Simulation summary

Calculations on K2RaNb2O7 (I4/mmm, #139) with r2SCAN yield a field gradient Vzz (K) of -0.52 ×10²¹ V/m², a field gradient's asymmetry (K) of 0.00, a quadrupole coupling size (K) of 0.763 MHz, a highest NQR line (K) of 0.382 MHz, a field gradient Vzz (Ra) of 8.10 ×10²¹ V/m² and a field gradient's asymmetry (Ra) of 0.00.
With r2SCAN+rVV10, we obtain for LaSnOTe2 (P4/nmm, #129) a field gradient Vzz (O) of 0.91 ×10²¹ V/m², a field gradient's asymmetry (O) of 0.00, a quadrupole coupling size (O) of 0.564 MHz and a highest NQR line (O) of 0.169 MHz.
With r2SCAN, we obtain for Rh5Pt6Zn (Immm, #71) a field gradient Vzz (Zn) of 0.26 ×10²¹ V/m², a field gradient's asymmetry (Zn) of 0.19, a quadrupole coupling size (Zn) of 0.769 MHz and a highest NQR line (Zn) of 0.229 MHz.
Calculations on CaY2Ge2 (P4/mbm, #127) with r2SCAN yield a field gradient Vzz (Ge) of 11.1 ×10²¹ V/m², a field gradient's asymmetry (Ge) of 0.12, a quadrupole coupling size (Ge) of 52.6 MHz and a highest NQR line (Ge) of 8.75 MHz.
Calculations on NaPb2IrO6 (R3) with r2SCAN yield a field gradient Vzz (Na) of 0.34 ×10²¹ V/m², a field gradient's asymmetry (Na) of 0.00, a quadrupole coupling size (Na) of 0.842 MHz and a highest NQR line (Na) of 0.421 MHz.
Calculations on YMg14Si (Amm2, #38) with r2SCAN yield a field gradient Vzz (Y) of 2.49 ×10²¹ V/m², a field gradient's asymmetry (Y) of 0.74, a field gradient Vzz (Si) of -4.31 ×10²¹ V/m² and a field gradient's asymmetry (Si) of 0.50.
With r2SCAN, we obtain for YZrGa4 (Immm, #71) a field gradient Vzz (Y) of -0.79 ×10²¹ V/m², a field gradient's asymmetry (Y) of 0.82, a field gradient Vzz (Zr) of 0.28 ×10²¹ V/m², a field gradient's asymmetry (Zr) of 0.44, a quadrupole coupling size (Zr) of 1.20 MHz and a highest NQR line (Zr) of 0.347 MHz.
With r2SCAN, we obtain for Au2AsP2 (C2/m) a field gradient Vzz (As) of -11.1 ×10²¹ V/m², a field gradient's asymmetry (As) of 0.15, a quadrupole coupling size (As) of 83.2 MHz, a highest NQR line (As) of 41.8 MHz, a field gradient Vzz (P) of -7.13 ×10²¹ V/m² and a field gradient's asymmetry (P) of 0.70.
With r2SCAN, we obtain for Mo2RhIr (Pmm2, #25) a field gradient Vzz (Rh) of 2.93 ×10²¹ V/m² and a field gradient's asymmetry (Rh) of 0.74.
With r2SCAN, we obtain for CaSc2Au2 (P4/mbm, #127) a field gradient Vzz (Ca) of 6.16 ×10²¹ V/m², a field gradient's asymmetry (Ca) of 0.00, a quadrupole coupling size (Ca) of 6.08 MHz, a highest NQR line (Ca) of 1.30 MHz, a field gradient Vzz (Sc) of 2.49 ×10²¹ V/m² and a field gradient's asymmetry (Sc) of 0.11.
Calculations on La2Ir4SnAs3 (P-4m2, #115) with r2SCAN yield a field gradient Vzz (La) of 5.43 ×10²¹ V/m², a field gradient's asymmetry (La) of 0.90, a quadrupole coupling size (La) of 27.0 MHz, a highest NQR line (La) of 5.29 MHz, a field gradient Vzz (Sn) of -16.8 ×10²¹ V/m² and a field gradient's asymmetry (Sn) of 0.00.
Calculations on Cs3Rb2AgCl6 (C2/m) with r2SCAN+rVV10 yield a field gradient Vzz (Rb) of 3.52 ×10²¹ V/m², a field gradient's asymmetry (Rb) of 0.01, a quadrupole coupling size (Rb) of 11.4 MHz, a highest NQR line (Rb) of 5.68 MHz, a field gradient Vzz (Ag) of 3.36 ×10²¹ V/m² and a field gradient's asymmetry (Ag) of 0.16.
Calculations on Sc3Ru2RhSn3 (P-62m, #189) with r2SCAN yield a field gradient Vzz (Sc) of 1.68 ×10²¹ V/m², a field gradient's asymmetry (Sc) of 0.10, a quadrupole coupling size (Sc) of 8.93 MHz, a highest NQR line (Sc) of 1.91 MHz, a field gradient Vzz (Ru) of 9.76 ×10²¹ V/m² and a field gradient's asymmetry (Ru) of 0.00.
With r2SCAN, we obtain for Hf6MnCo5 (Cmmm, #65) a field gradient Vzz (Mn) of 0.53 ×10²¹ V/m², a field gradient's asymmetry (Mn) of 0.55, a quadrupole coupling size (Mn) of 4.26 MHz and a highest NQR line (Mn) of 1.21 MHz.
With r2SCAN+U, we obtain for SrCuW2O8 (P-1, #2) a field gradient Vzz (Sr) of 7.79 ×10²¹ V/m², a field gradient's asymmetry (Sr) of 0.62, a quadrupole coupling size (Sr) of 57.4 MHz, a highest NQR line (Sr) of 9.27 MHz, a field gradient Vzz (Cu) of -13.2 ×10²¹ V/m² and a field gradient's asymmetry (Cu) of 0.13.
With r2SCAN+U, we obtain for La2Mo2O7 (Pnnm, #58) a field gradient Vzz (La) of -11.7 ×10²¹ V/m², a field gradient's asymmetry (La) of 0.67, a quadrupole coupling size (La) of 58.3 MHz, a highest NQR line (La) of 11.9 MHz, a field gradient Vzz (Mo) of -9.71 ×10²¹ V/m² and a field gradient's asymmetry (Mo) of 0.27.